Computed values

## hexagonal MnRhSn (P63/mmc)
r2SCAN+SOC results
magnetic anisotropy constant: 1.22 MJ/m³
magnetic anisotropy energy: 0.38 meV per magnetic atom
magnetic anisotropy field: 3.2 T
magnetic hardness parameter: 1.29
bound on the energy product: 183 kJ/m³
spin magnetisation: 0.96 T

## tetragonal Sc2CrGaC (P4/mmm)
r2SCAN+SOC results
magnetic anisotropy constant: -0.33 MJ/m³
magnetic anisotropy energy: -0.17 meV per magnetic atom